With PBEsol, we obtain for Ag5AuO4 (C2/m) a volume of 16.0 Å³ per atom.